crystal & case & theory & remark & initial-state contribution to the O 1s binding energy shift from the average over O atoms in the defect-free film [eV] & initial-state oxygen 1s core-electron binding energy minus that of the same atom without the defect [eV] \\
\hline
a-InGaZnO4 obtained at a quenching rate of 270 K ps⁻¹ & O atom (bonded to 1 Ga and 3 Zn; 3.82 Å from the defect) at interstitial H (charge -1; as a hydroxyl; nearest metals In at 2.5 Å, In at 2.5 Å, In at 2.8 Å, Zn at 2.8 Å and In at 3.0 Å) & r²SCAN & not checked against measurements; a learned potential made the glass; metals trap two of the electrons, and in HSE06 such forms are almost never as stable as charge +1; without the cell's charged background, about 0.2 eV higher per unit of positive charge; with the core hole its sign may differ & 0.23 & -0.01 \\